Calculated properties

| crystal | space group | case | method | remark | result |
|---|---|---|---|---|---|
| MgO | Fm-3m | P on O's site, charge -1, atom: O with 6 Mg at 2.04 to 2.19 Å, 3.1 Å from the defect | PBEsol ΔSCF on r2SCAN geometries | such values missed their lab check | core-level O 1s binding-energy shift (relative to the perfect crystal) -0.68 eV |
| amorphous In-Ga-Zn oxide (In:Ga:Zn = 1:3:2) | - | O atom (neighbours Ga at 1.84 Å (which has 4 O), Ga at 1.86 Å (5 O), Zn at 1.91 Å (5 O)), defect-free, quenched sample 3 | HSE06 ΔSCF on r2SCAN geometries | not checked against measurements; a learned potential made the glass | core-level O 1s binding-energy shift (relative to its element's mean in the defect-free film) 0.07 eV |
| Al2O3 on In3GaZn2O8 (both amorphous) | - | O atom (bonded to 1 H at 0.98 Å, 1 Al at 2.01 Å and 1 In at 2.12 Å; bonded to the added H; 0.7 Å into the amorphous In3GaZn2O8 from the interface) at an O vacancy with added 2 H (charge +2; 2.0 Å into the amorphous In3GaZn2O8 from the interface) in a stack | HSE06 ΔSCF | atoms' shifts narrowly missed their lab check; one small model of the interface; includes a wider rearrangement of the stack; the passivant doesn't stay bonded at the defect | core-level O 1s binding-energy shift (relative to the same atom without the defect) 1.92 eV |
| amorphous InGaZnO4 surface with OH at an areal density of 6.9 nm⁻² | - | O atom (bonded to C and Si; accepting an H bond from O; one of 3 alike) of intact adsorbed Si(OEt)4, coverage 0.86 per nm² | r2SCAN ΔSCF on r2SCAN+rVV10 geometries | not checked against measurements; one small patch, and a learned potential made the glass; the surface is metastable, as it has a lower form; partly dissociated, with a bond stretched by over 18%; a bond of the surface opens | core-level O 1s binding-energy shift (relative to O bonded to C and Si in gaseous Si(OEt)4) -1.45 eV; initial-state part of the O 1s shift (relative to O bonded to C and Si in gaseous Si(OEt)4) -0.28 eV; final-state (screening) part of the O 1s shift (relative to O bonded to C and Si in gaseous Si(OEt)4) -1.17 eV |
| Si(100)-(2×1) with every dimer capped by one OH and one H, the OH groups aligned on one side of the row | - | O atom (in C3H6O2; bonded to H and C) of reacted EtCOOH (inserted into a surface Si-Si bond), coverage 0.85 per nm² | HSE06 ΔSCF on r2SCAN+rVV10 geometries | not checked against measurements; other products may be lower | core-level O 1s binding-energy shift (relative to O bonded to H and C in gaseous EtCOOH) -2.86 eV |
| bare Al(111) | - | O atom (in MoO2; bonded to Mo, and to 2 Al of the surface; one of 2 alike) of the adsorbed product of the step MoO2Cl* → MoO2* + Cl* (earlier: MoO2Cl2 dissociates at its bond to Cl), coverage 0.91 per nm² | PBEsol ΔSCF on r2SCAN+rVV10 geometries | not checked against measurements; the product may have lower forms | core-level O 1s binding-energy shift (relative to O bonded to Mo in gaseous MoO2Cl2, after adding the adsorbate-free surface's work function) -4.01 eV |
| non-crystalline In-Ga oxide of metal composition In:Ga = 1:1 | - | O atom (neighbours In at 2.08 Å (which has 5 O), In at 2.09 Å (5 O), In at 2.14 Å (6 O); 2.43 Å from the defect) at an O vacancy holding one H (charge +1; as H on metal; the missing O was bonded to 3 In and 1 Ga; nearest metals Ga at 1.9 Å, In at 2.2 Å, In at 2.5 Å, In at 2.8 Å and In at 3.2 Å) | r2SCAN ΔSCF | not checked against measurements; a learned potential made the glass; without the cell's charged background, about 0.2 eV higher per unit of positive charge | core-level O 1s binding-energy shift (relative to its element's mean in the defect-free film) -0.32 eV |
| SiO2 on (111)-oriented Si | - | O atom (bonded to 1 H at 0.96 Å and 1 Si at 1.62 Å with an angle of 118°; 4.5 Å into the amorphous SiO2 from the interface) in a stack | HSE06 ΔSCF | atoms' shifts narrowly missed their lab check; one small model of the interface | core-level O 1s binding-energy shift (relative to the mean line inside the amorphous SiO2) 0.42 eV |
| non-crystalline In–Ga–Zn oxide with [In]:[Ga]:[Zn] = 5:1:3 | - | O atom (neighbours Zn at 1.96 Å (which has 4 O), Zn at 1.98 Å (4 O), In at 2.16 Å (5 O), In at 2.28 Å (6 O)), defect-free, quenched sample 3 | r2SCAN ΔSCF | not checked against measurements; a learned potential made the glass | core-level O 1s binding-energy shift (relative to its element's mean in the defect-free film) 0.27 eV |
| (2×2) phase of fcc-site O on Ir(111) at 1/4 ML coverage | - | O atom (bonded to N) of intact adsorbed NO, coverage 0.98 per nm² | RPBE ΔSCF on r2SCAN+rVV10 geometries | not checked against measurements | core-level O 1s binding-energy shift (relative to O bonded to 2 H in gaseous H2O, after adding the adsorbate-free surface's work function) -1.69 eV |
| α-cristobalite SiO2(101) with 4.9 single silanols per nm² | - | O atom (in C4H13HfN2O; bonded to H and Hf; accepting an H bond from O) of the adsorbed product of the step O-Hf(C5H5)(NMe2)2* + H2O → O-Hf(NMe2)2(OH)* + CpH (earlier: HfCp(NMe2)3 binds at O-H and loses NMe2 as HNMe2), coverage 0.61 per nm² | PBEsol ΔSCF on r2SCAN+rVV10 geometries | not checked against measurements; the product may have lower forms | core-level O 1s binding-energy shift (relative to O bonded to 2 H in gaseous H2O) -2.37 eV |
| TiN(001)/a-HfO2/TiN(001) (+5.2 O/nm²) | - | O atom (bonded to 1 Ti at 1.83 Å and 2 Hf at 2.07 to 2.10 Å; 2.8 Å from the defect's centre; 1.8 Å into the amorphous HfO2 from the electrode's outer plane) at interstitial O (1.8 Å into the amorphous HfO2 from the electrode's outer plane) in a stack | PBEsol ΔSCF on r2SCAN geometries | atoms' shifts narrowly missed their lab check; one small model of the interface; the stack has a lower, rebuilt form; includes a wider rearrangement of the stack; atoms move off their sites; the shift's zero is unsure by a few tenths of an eV | core-level O 1s binding-energy shift (relative to the mean line 3 to 5.5 Å from the metal in the amorphous HfO2 without the defect) -0.39 eV; initial-state part of the O 1s shift (relative to the mean line 3 to 5.5 Å from the metal in the amorphous HfO2 without the defect) 0.07 eV; final-state (screening) part of the O 1s shift (relative to the mean line 3 to 5.5 Å from the metal in the amorphous HfO2 without the defect) -0.46 eV |
| monoclinic HfO2 | - | C interstitial (C_i), charge +4, atom: O with 1 C at 1.39 Å and 3 Hf at 2.22 to 2.81 Å, 1.4 Å from the defect | HSE06 ΔSCF on r2SCAN geometries | such values missed their lab check | core-level O 1s binding-energy shift (relative to the same site in the perfect crystal) 3.06 eV; core-level O 1s binding-energy shift (relative to the mean over O's sites in the perfect crystal) 2.80 eV |
| Al2O3 film on a cation-terminated (001) In0.5Ga0.5As substrate | - | O atom (bonded to 3 Al at 1.75 to 1.98 Å; 2.6 Å from the defect's centre; 5.8 Å into the amorphous Al2O3 from the interface) at an O vacancy (charge 0; 4.5 Å into the amorphous Al2O3 from the interface) in a stack | HSE06 ΔSCF | atoms' shifts narrowly missed their lab check; one small model of the interface; the alloy is an ordered stand-in | core-level O 1s binding-energy shift (relative to the same atom without the defect) -0.36 eV |
| non-crystalline In–Ga–Zn oxide with [In]:[Ga]:[Zn] = 1:1:2 | - | O atom (neighbours Zn at 1.96 Å (which has 4 O), Zn at 2.04 Å (4 O), In at 2.15 Å (6 O), In at 2.15 Å (5 O)), defect-free, quenched sample 6 | LAK ΔSCF on r2SCAN geometries | not checked against measurements; a learned potential made the glass | core-level O 1s binding-energy shift (relative to its element's mean in the defect-free film) 0.02 eV |
| hydroxylated α-Al2O3(0001), with 15.3 bridging OH per nm² | - | O atom (bonded to O of the surface; accepting 2 H bonds from O) of adsorbed atomic O, coverage 0.73 per nm² | PBEsol ΔSCF on r2SCAN+rVV10 geometries | not checked against measurements; less sure, as electrons probably drifted into a level that the hole pulls down | core-level O 1s binding-energy shift (relative to O bonded to 2 H in gaseous H2O) -4.82 eV |
| orthorhombic Hf0.5Zr0.5O2(100) on amorphous SiO2 | - | O atom (bonded to 2 Hf at 2.11 to 2.27 Å and 2 Zr at 2.15 to 2.22 Å; 2.5 Å from the defect's centre; 5.0 Å into the orthorhombic Hf0.5Zr0.5O2 from the interface) at an O vacancy (charge 0; 5.7 Å into the orthorhombic Hf0.5Zr0.5O2 from the interface) in a stack | HSE06 ΔSCF | atoms' shifts narrowly missed their lab check; one small model of the interface; the alloy is an ordered stand-in | core-level O 1s binding-energy shift (relative to the mean line inside the orthorhombic Hf0.5Zr0.5O2 without the defect) 0.13 eV |
| amorphous In-Ga-Zn oxide (In:Ga:Zn = 2:1:2) | - | hydroxyl's O at interstitial H (charge +1) | HSE06 ΔSCF on r2SCAN geometries | a learned potential made the glass; without the cell's charged background, about 0.2 eV higher per unit of positive charge; some sites aren't minima in HSE06; some sites include a lasting rearrangement of the glass | core-level O 1s binding-energy shift (relative to its element's mean in the defect-free film, mean over 14 sites) 1.46 eV; core-level O 1s binding-energy shift (relative to its element's mean in the defect-free film, lowest of 14 sites) 0.79 eV; core-level O 1s binding-energy shift (relative to its element's mean in the defect-free film, highest of 14 sites) 2.48 eV; core-level O 1s binding-energy shift (relative to its element's mean in the defect-free film, mean over the 3 sites where it's bonded to 2 In and 1 Zn) 1.10 eV; core-level O 1s binding-energy shift (relative to its element's mean in the defect-free film, mean over the 3 sites where it's bonded to 1 In and 1 Zn) 1.21 eV |
| bare NiAl(110) | - | O atom (in Cl3MoO; bonded to Mo, and to Al of the surface) of reacted MoOCl4 (split into Cl3MoO (on Al and Ni) and Cl (on Al and Ni)), coverage 1.08 per nm² | RPBE ΔSCF on r2SCAN+rVV10 geometries | not checked against measurements; other products may be lower | core-level O 1s binding-energy shift (relative to O bonded to Mo in gaseous MoOCl4, after adding the adsorbate-free surface's work function) -4.17 eV |
| non-crystalline In-Zn oxide of metal composition In:Zn = 1:3 | - | O atom (of a hydroxyl; neighbours Zn at 2.16 Å (which has 4 O), In at 2.25 Å (5 O), Zn at 2.26 Å (5 O); H at 0.974 Å; 0.97 Å from the defect) at interstitial H (charge +1; as a hydroxyl; nearest metals Zn at 2.2 Å, Zn at 2.3 Å, In at 2.7 Å, In at 2.8 Å and Zn at 2.9 Å) | r2SCAN ΔSCF | a learned potential made the glass; without the cell's charged background, about 0.2 eV higher per unit of positive charge | core-level O 1s binding-energy shift (relative to its element's mean in the defect-free film) 1.52 eV |
| HfO2/SiO2 on strained Si0.75Ge0.25(001) with the in-plane lattice constant of Si | - | O atom (bonded to 2 Si at 1.62 Å with an angle of 147°; 2.5 Å into the amorphous SiO2 from the Si0.75Ge0.25/SiO2 interface at the channel's upper face) in a stack | HSE06 ΔSCF | atoms' shifts narrowly missed their lab check; one small model of the interface; the alloy is an ordered stand-in | core-level O 1s binding-energy shift (relative to the mean line inside the amorphous SiO2 on the channel's upper face) 0.00 eV |
| wurtzite ZnO | P63mc | S on O's site next to a vacancy of O, charge +2, atom: O with 4 Zn at 1.90 to 2.07 Å, 3.2 Å from the defect | HSE06 ΔSCF on r2SCAN geometries | such values missed their lab check | core-level O 1s binding-energy shift (relative to the perfect crystal) 1.01 eV |
| hexagonal La2O3 | P-3m1 | Zn on La's site, charge -1, atom: O with 5 La at 2.42 to 2.81 Å, 3.5 Å from the defect | r2SCAN ΔSCF | such values missed their lab check | core-level O 1s binding-energy shift (relative to the same site in the perfect crystal) -0.34 eV; core-level O 1s binding-energy shift (relative to the mean over O's sites in the perfect crystal) -0.60 eV; initial-state part of the O 1s shift (relative to the same site in the perfect crystal) -0.40 eV; final-state (screening) part of the O 1s shift (relative to the same site in the perfect crystal) 0.06 eV |
| hydroxylated anatase TiO2(001), with 4.7 terminal OH per nm² | - | O atom (in C9H21O3Ti; bonded to C and Ti; accepting an H bond from O; one of 3 alike) of the adsorbed product of the step O-H* + Ti(OiPr)4 → O-Ti(OiPr)3* + iPrOH, coverage 0.78 per nm² | PBEsol ΔSCF on r2SCAN+rVV10 geometries | not checked against measurements; the real surface's full reconstruction is left out; the product may have lower forms | core-level O 1s binding-energy shift (relative to O bonded to C and Ti in gaseous Ti(OiPr)4) -0.31 eV |